{"formula": "Sc2MgO", "sg": "R3m, rhombohedral", "xc": "MACE-MPA-0 (machine-learned potential)", "V/N [Å³/atom]": 17}
{"formula": "CdZn5O6", "sg": "C2/m", "case": "neutral O vacancy (next to 1 Cd and 5 Zn), 24-atom cell", "xc": "HLE16", "computed maximum bandgap in the neighbourhood of the Fermi energy [eV]": 1.284, "computed highest occupied to lowest unoccupied eigenvalue gap [eV]": 1.284}
{"formula": "Bi2MnMgS4Br2", "sg": "C2/m, monoclinic", "xc": "EV93", "remark": "not the ground state", "largest on-site spin moment [Bohr magnetons]": 4.373}
{"formula": "Zn3PrP3", "sg": "P6_3/mmc, hexagonal", "xc": "GGA-PBEsol", "mean density of states in a window of roughly ±0.4 eV centred on EF [states/eV per atom]": 0.841, "degree of spin polarisation around EF [%]": 94.57, "largest on-site spin moment [Bohr magnetons]": 1.952}
{"formula": "Hf3S5Te", "sg": "P31m", "case": "neutral Te vacancy, 54-atom cell, from the pure elements", "xc": "optB86b-vdW", "remark": "doubtful: it includes the strain energy of another functional's geometry", "E_f [eV]": 2.5}
{"formula": "B6P3AsSb2", "sg": "Cm, monoclinic", "case": "neutral P on the B site (P_B) (next to 4 P), supercell of 36 atoms", "xc": "r²SCAN", "computed maximum bandgap in the neighbourhood of the Fermi energy [eV]": 0.330, "computed highest occupied to lowest unoccupied eigenvalue gap [eV]": 0.000}
{"formula": "Hf2TaC2N", "sg": "P3m1", "xc": "MACE-MPA-0 (machine-learned potential)", "K0 [GPa]": 299}
{"formula": "hexagonal perovskite Nb4Ba5O15", "case": "In-for-Nb substitution (In_Nb) (3-fold site), 1/4 substitution", "xc": "GGA-PBEsol", "substitution energy [eV]": 8.7}